Compound  Symmetry  System  Functional  Remark  Result
h-BN  -  C on the N site complexed with an interstitial H atom, at the measured lattice, charge -1, spin 1/2, about C3v symmetry, nucleus: N with 3 B at 1.44 to 1.45 Å, 5.16 Å from the atom with the most spin, mean of 3 alike  r2SCAN on HSE06 geometries  this charge is never the stable one; in a test radical the isotropic part was over 25% off the all-electron value  isotropic ¹⁴N hyperfine coupling a 1.29 MHz; axial ¹⁴N hyperfine coupling b (A∥ = a + 2b) 0.16 MHz
GaN  -  Mn on the Ga site complexed with an interstitial Li atom, charge +1, spin 2, about C1 symmetry, nucleus: N with 1 Li at 1.93 Å, 3 Ga at 1.95 to 1.99 Å and 1 Mn at 2.13 Å, 2.13 Å from the atom with the most spin  r2SCAN on HSE06 geometries  in a test radical the isotropic part was over 25% off the all-electron value  isotropic ¹⁴N hyperfine coupling a 6.60 MHz; axial ¹⁴N hyperfine coupling b (A∥ = a + 2b) 0.69 MHz
AlN  -  Ti on the Al site complexed with Zn on the Al site, charge +1, spin 1/2, about Cs symmetry, nucleus: N with 4 Al at 1.89 to 1.90 Å, 2.93 Å from the atom with the most spin, mean of 2 alike  PBEsol on HSE06 geometries  -  isotropic ¹⁴N hyperfine coupling a 1.54 MHz; axial ¹⁴N hyperfine coupling b (A∥ = a + 2b) 2.52 MHz; quadrupole coupling eQVzz/h of ¹⁴N 0.32 MHz; net spin on the atom (in its Voronoi cell) 0.048 electrons
sinoite (Si2N2O)  -  Co on the Si site, charge 0, spin 5/2, about C1 symmetry, nucleus: N with 2 Si at 1.70 to 1.71 Å and 1 Co at 1.83 Å, 1.83 Å from the atom with the most spin  DD-PBE0 on HSE06 geometries  -  isotropic ¹⁴N hyperfine coupling a 9.60 MHz; axial ¹⁴N hyperfine coupling b (A∥ = a + 2b) -1.81 MHz; quadrupole coupling eQVzz/h of ¹⁴N -0.81 MHz; net spin on the atom (in its Voronoi cell) 0.356 electrons
beta-Si3N4  -  C on the Si site complexed with Ti on the Si site, charge -1, spin 1/2, about Cs symmetry, nucleus: N with 2 Si at 1.67 to 1.68 Å and 1 Ti at 1.93 Å, 1.93 Å from the atom with the most spin, mean of 2 alike  r2SCAN on HSE06 geometries  in a test radical the isotropic part was over 25% off the all-electron value  isotropic ¹⁴N hyperfine coupling a -3.28 MHz; axial ¹⁴N hyperfine coupling b (A∥ = a + 2b) -0.58 MHz
alpha-quartz GeO2  P3121  N on O's site next to N on O's site, charge +1, spin 1/2, about C1 symmetry, nucleus: N with 1 N at 1.35 Å and 2 Ge at 1.92 to 1.96 Å, part of the defect, 1.35 Å from the atom with the most spin  PBEsol on HSE06 geometries  -  isotropic ¹⁴N hyperfine coupling a 16.4 MHz; axial ¹⁴N hyperfine coupling b (A∥ = a + 2b) 22.2 MHz; quadrupole coupling eQVzz/h of ¹⁴N 3.24 MHz; net spin on the atom (in its Voronoi cell) 0.432 electrons
orthorhombic HfO2  Pca21  N on the O site complexed with Zr on the Hf site, charge 0, spin 1/2, on the O site with 3 Hf at a mean 2.10 Å, about C1 symmetry, nucleus: N with 2 Hf at 2.10 to 2.18 Å and 1 Zr at 2.19 Å, part of the defect and with the most spin  DD-PBE0 on HSE06 geometries  the electron may be partly the host's own  isotropic ¹⁴N hyperfine coupling a 17.7 MHz; axial ¹⁴N hyperfine coupling b (A∥ = a + 2b) 36.8 MHz; quadrupole coupling eQVzz/h of ¹⁴N 6.06 MHz; net spin on the atom (in its Voronoi cell) 0.835 electrons
anatase (TiO2)  -  N on the O site complexed with N on the O site, charge -1, spin 1/2, about C1 symmetry, nucleus: N with 3 Ti at 1.87 to 1.92 Å, part of the defect, 2.7 Å from the atom with the most spin  r2SCAN on HSE06 geometries  this charge is never the stable one; in a test radical the isotropic part was over 25% off the all-electron value  isotropic ¹⁴N hyperfine coupling a 12.3 MHz; axial ¹⁴N hyperfine coupling b (A∥ = a + 2b) 5.90 MHz
α-quartz SiO2  P3221  Hf on Si's site next to N on O's site, charge +2, spin 1/2, about C1 symmetry, nucleus: N with 1 O at 1.32 Å, 1 Si at 1.80 Å and 1 Hf at 2.15 Å, part of the defect and with the most spin  r2SCAN on HSE06 geometries  in a test radical the isotropic part was over 25% off the all-electron value  isotropic ¹⁴N hyperfine coupling a 46.0 MHz; axial ¹⁴N hyperfine coupling b (A∥ = a + 2b) 32.0 MHz
HfZrO4  Pc  N on the O site complexed with Y on the Zr site, polar orthorhombic phase, Hf and Zr in alternate (001) planes, charge +1, spin 1/2, on the O site with 2 Hf and 1 Zr at a mean 2.11 Å, about C1 symmetry, nucleus: N with 1 O at 1.36 Å, 2 Hf at 2.16 to 2.23 Å and 1 Y at 2.62 Å, part of the defect and with the most spin  PBEsol on HSE06 geometries  -  isotropic ¹⁴N hyperfine coupling a 12.8 MHz; axial ¹⁴N hyperfine coupling b (A∥ = a + 2b) 30.3 MHz; quadrupole coupling eQVzz/h of ¹⁴N -6.33 MHz; net spin on the atom (in its Voronoi cell) 0.597 electrons